{"formula": "W2Mo2S3Se5", "sg": "P3m1", "case": "+0.8% biaxial strain in the (0001) plane", "xc": "PET-OMAD-S+D3(BJ) (machine-learned potential)", "strain energy [meV per atom]": 1.908, "average in-plane stress (σ_xx + σ_yy)/2 (tensile > 0) [GPa]": 2.117}
{"formula": "ZB InP", "case": "ε_biax = +2.4% in the (110) plane", "xc": "PET-MAD-S 1.6 (machine-learned potential)", "strain energy [meV per atom]": 11.26, "average in-plane stress (σ_xx + σ_yy)/2 (tensile > 0) [GPa]": 2.888}
{"formula": "Pb4GeSeTe4", "sg": "R3m", "case": "ε_biax = -0.8% in the (0001) plane", "xc": "MACE-MPA-0 (machine-learned potential)", "strain energy [meV per atom]": 0.693, "average in-plane stress (σ_xx + σ_yy)/2 (tensile > 0) [GPa]": -0.423}
{"formula": "CrPdOSe", "sg": "Pm", "case": "-1.5% [100] uniaxial strain", "xc": "PET-OMat-S (machine-learned potential)", "remark": "doubtful: it relaxed to a cell whose proportions differ from the given one's by over 8%", "strain energy [meV per atom]": 1.818, "uniaxial tensile stress (negative in compression) [GPa]": -1.534}
{"formula": "In4Te2SeS", "sg": "P3m1", "case": "+6.75% shear strain between [0001] and [1-100]", "xc": "PBE+D3(BJ)", "strain energy [meV per atom]": 2.993, "stress in shear [GPa]": 0.119}
{"formula": "GeSb2SeTe3", "sg": "R3m", "case": "-2.25% uniaxial strain along [11-20]", "xc": "rev-vdW-DF2", "strain energy [meV per atom]": 2.692, "uniaxial tensile stress (negative in compression) [GPa]": -1.288}
{"formula": "ordered Ge0.5Si5.5C", "sg": "R3m", "case": "+2.4% equibiaxial strain in (0001), other strain components zero", "xc": "PET-OMat-S (machine-learned potential)", "strain energy [meV per atom]": 12.98, "average in-plane stress (σ_xx + σ_yy)/2 (tensile > 0) [GPa]": 4.697}
{"formula": "ordered Mg0.5Hg0.25Zn0.25O", "sg": "P4/mmm", "case": "ε_biax = +1% in the (100) plane", "xc": "MACE-MPA-0 (machine-learned potential)", "strain energy [meV per atom]": 0.904, "average in-plane stress (σ_xx + σ_yy)/2 (tensile > 0) [GPa]": 1.239}
{"formula": "SrBaRhO4", "sg": "I4mm", "case": "+2.4% biaxial strain in the (001) plane", "xc": "DFT-PBEsol", "strain energy [meV per atom]": 13.41, "average in-plane stress (σ_xx + σ_yy)/2 (tensile > 0) [GPa]": 5.845}
{"formula": "LaB6", "sg": "Pm-3m", "case": "+0.75% [001] uniaxial strain", "xc": "PET-OMat-S (machine-learned potential)", "strain energy [meV per atom]": 0.774, "uniaxial tensile stress (negative in compression) [GPa]": 3.176}
{"formula": "Na2Nb3S6", "sg": "R32", "case": "+1% [0001] uniaxial strain", "xc": "PET-MAD-S 1.6 (machine-learned potential)", "strain energy [meV per atom]": 0.584, "uniaxial tensile stress (negative in compression) [GPa]": 0.941}
{"formula": "Ti2CGe MAX phase", "sg": "P63/mmc", "case": "-2.25% uniaxial strain along [0001], other dimensions held", "xc": "DFT-PBEsol", "strain energy [meV per atom]": 7.861, "uniaxial tensile stress (negative in compression) [GPa]": -7.603}
{"formula": "ordered Ba0.5Sr0.5Hf0.5Ti0.5O3", "sg": "P4/nmm", "case": "ε_biax = -0.75% in the (001) plane", "xc": "DFT-r2SCAN", "strain energy [meV per atom]": 1.832, "average in-plane stress (σ_xx + σ_yy)/2 (tensile > 0) [GPa]": -2.984}
{"formula": "NbP", "sg": "I4_1md", "case": "ε_biax = +1.5% in the (110) plane", "xc": "DFT-PBEsol", "strain energy [meV per atom]": 9.710, "average in-plane stress (σ_xx + σ_yy)/2 (tensile > 0) [GPa]": 6.401}
{"formula": "wurtzite GaP", "case": "+1.5% equibiaxial strain in (0001), other strain components zero", "xc": "PET-OMAD-S (machine-learned potential)", "strain energy [meV per atom]": 5.312, "average in-plane stress (σ_xx + σ_yy)/2 (tensile > 0) [GPa]": 2.745}
{"formula": "Ge2As2STe4", "sg": "R3m", "case": "+2% equibiaxial strain in (0001), other strain components zero", "xc": "DFT (LDA)", "strain energy [meV per atom]": 7.915, "average in-plane stress (σ_xx + σ_yy)/2 (tensile > 0) [GPa]": 2.396}
{"formula": "ordered BaZr0.5Ti0.5O3", "sg": "P4mm", "case": "uniaxial strain ∥ [100]: +2%, transverse dimensions constant", "xc": "DFT (LDA)", "strain energy [meV per atom]": 5.206, "uniaxial tensile stress (negative in compression) [GPa]": 6.155}
{"formula": "C40 VSi2", "case": "ε_biax = +3% in the (0001) plane", "xc": "PET-OMAD-S (machine-learned potential)", "strain energy [meV per atom]": 23.66, "average in-plane stress (σ_xx + σ_yy)/2 (tensile > 0) [GPa]": 9.520}
{"formula": "Tl4AsF", "sg": "R-3m", "case": "uniaxial strain ∥ [11-20]: +3%, transverse dimensions constant", "xc": "SevenNet-0 (machine-learned potential)", "strain energy [meV per atom]": 2.085, "uniaxial tensile stress (negative in compression) [GPa]": 0.750}
{"formula": "MoO3", "case": "2D slab, -1.6% equibiaxial in-plane strain", "xc": "DFT-PBE", "strain energy [meV per atom]": 4.523, "average in-plane stress (tensile positive) [N/m]": -2.347}
{"formula": "ordered Sc0.5Ga0.5N", "sg": "P3m1", "case": "under +1.8% shear between [11-20] and [0001]", "xc": "SevenNet-l3i5 (machine-learned potential)", "strain energy [meV per atom]": 0.623, "stress in shear [GPa]": 0.840}
{"formula": "Pd2Ni2GeSi3", "sg": "Pm", "case": "+1.5% biaxial strain in the (001) plane, other dimensions held", "xc": "MACE-MPA-0 (machine-learned potential)", "strain energy [meV per atom]": 5.854, "average in-plane stress (σ_xx + σ_yy)/2 (tensile > 0) [GPa]": 4.322}
{"formula": "CuAlTe2", "case": "2D slab, +3% in-plane uniaxial strain perpendicular to the shortest lattice vector", "xc": "DFT-PBEsol", "strain energy [meV per atom]": 6.280, "uniaxial membrane stress (negative in compression) [N/m]": 1.630}
{"formula": "ordered W0.5Mo0.5", "sg": "Cmme", "case": "ε_biax = +2% in the (100) plane", "xc": "EAM (force field)", "strain energy [meV per atom]": 20.49, "average in-plane stress (σ_xx + σ_yy)/2 (tensile > 0) [GPa]": 10.15}